First-principles data

MgRuPdIn [F-43m, No. 216] by optB88-vdW → mean atomic volume 16.6 Å³/atom
CsAuSe₃ [C2/c, No. 15] by r2SCAN+D4+SOC → computed band gap Eg 1.30 eV
SnReS₄ [R3m, No. 160] by HSE06+D3(BJ) → average DOS within approximately ±0.2 eV of the Fermi level 0.250 states/eV per atom
HgZn₅S₄Te₂ [R3, No. 146], shear strain of +3% between the [11-20] and [0001] directions by r2SCAN → wavenumber of the lowest-lying optical phonon at the Brillouin zone centre (negative if imaginary) 40.14 cm⁻¹
ordered Cd₀.₂₅Zn₀.₇₅Se [R3m, No. 160], +2.4% (11-20) biaxial strain, out-of-plane dimension fixed by PET-OMAD-S (machine-learned potential) → wavenumber of the lowest-lying optical phonon at the Brillouin zone centre (negative if imaginary) 36.04 cm⁻¹
Ba₂Lu₂O₅ [P4/mmm, No. 123], (001)-plane biaxial strain: +1.5% by r2SCAN+D4 → mean atomic volume 17.3 Å³/atom
ordered In₀.₅Al₀.₅Te [Cm, No. 8] by HSE06 → E_form -0.46 eV atom⁻¹
K2Cd2OSe2 [C2/m], +1.5% biaxial strain in the (010) plane by MS-PBEl → strain energy Es 1.713 meV atom⁻¹, avg. in-plane stress (+ = tension) 0.746 GPa
CsCl-type CsBr [Pm-3m] by G0W0+BSE → RI at 589 nm (incl. excitons) 1.790 [expt.: refractive index 1.66 (mid-IR optics)]
Ti₈Mo₂NiPt [I4/mmm, No. 139] by PET-OMAD-S (machine-learned potential) → mean atomic volume 15.2 Å³/atom
Sr₂GaNbO₆ [I4/m, No. 87] by PBEsol (remark: doubtful) → hole effective mass (harmonic mean over directions) 1.683 m_0
BeCd₂SeTe₂ [P3m1, No. 156] by LDA → hole effective mass (harmonic mean over directions) 0.173 m_0, GH 13.85 GPa, VRH-averaged elastic modulus E 38.06 GPa, single-crystal elastic constant C11 61.01 GPa, single-crystal elastic constant C12 42.08 GPa
NaYBi₂O₆ [R3, No. 146] by r2SCAN → E_form -1.88 eV atom⁻¹
Ta₃Mo₂Co [P4/mmm, No. 123] by PET-OMat-S (machine-learned potential) → E_form -0.16 eV atom⁻¹
CdIn₂TeSSe₂ [P1, No. 1] by mTASK → computed band gap Eg 2.28 eV
HfZn₅ [Cmmm, No. 65] by HSE12s → computed band gap Eg 0.00 eV
ordered Mg₀.₇₅Zn₀.₂₅O [Pm-3m, No. 221], +2% (001) biaxial strain, out-of-plane dimension fixed by N12-SX → computed band gap Eg 3.88 eV
TaVSn₂ [I4mm, No. 107] by HSE06 (remark: without LO-TO splitting) → maximum zone-center phonon frequency (no LO-TO splitting) 221 cm⁻¹
CdSbP [C2], +1% uniaxial strain along [100] by HSE06 → wavenumber of the lowest-lying optical phonon at the Brillouin zone centre (negative if imaginary) 50.86 cm⁻¹
AgBiOTe [P4/nmm, No. 129] by MACE-MPA-0 (machine-learned potential) → E_form -0.67 eV atom⁻¹
CsLiSe [P42/mmc] by PBEsol → E_form -0.76 eV atom⁻¹
Ca₂Rh₂Zn [Immm, No. 71] by HISS (remark: doubtful: it relaxed to a cell whose proportions differ from the given one's by over 8%) → mean atomic volume 20.1 Å³/atom
LaPtAs [I4₁md, No. 109], (110)-plane biaxial strain: +3% by PBEsol → average DOS within approximately ±0.2 eV of the Fermi level 0.495 states/eV per atom, strain energy Es 21.94 meV atom⁻¹, avg. in-plane stress (+ = tension) 4.966 GPa
C3A [I4/mmm, No. 139] by HSE06 → incompressibility 148 GPa
Rb₂PbSe₂O₈ [R-3m, No. 166] by r2SCAN → E_form -1.33 eV atom⁻¹
CrRh₃ [Pm-3m, No. 221] by PBEsol → mean atomic volume 13.1 Å³/atom
Pb₂MgSSe₂ [Imm2, No. 44], at the lattice parameters of Pb₂CdSSe₂ by LDA → computed band gap Eg 0.54 eV
Sc₂FeCuCo₄C₂ [I4/mmm, No. 139] by PBEsol → incompressibility 222 GPa
Zr₂PtNiGe₂ [P-4m2, No. 115], at the lattice parameters of Ti₂PtNiGe₂ by LDA → computed minimum direct energy gap 0.799 eV
MgY2Cu [P4/mmm] by r2SCAN (remark: doubtful) → 300 K lattice-scattering resistivity in the basal plane 31.93 uOhm cm
CdAlBiTe [R3m, No. 160] by LDA (remark: doubtful: the gap is so narrow that the bands may be crossed or inverted) → computed band gap Eg 0.04 eV
CaF2-type cobalt disilicide, +2% (111) biaxial strain, out-of-plane dimension fixed by PBEsol → average DOS within approximately ±0.2 eV of the Fermi level 0.362 states/eV per atom, ⟨vF⟩ 7.174 10⁵ m/s, unscreened plasma energy averaged over polarisation directions 6.270 eV, Drude ħω_p (ab-plane component) 6.243 eV, ħω_p,c 6.323 eV, orientation-averaged ρλ product 9.478 10⁻¹⁶ Ω m² [expt.: unstrained CoSi2 (Fm-3m): plasma energy 5.8 eV (optical)]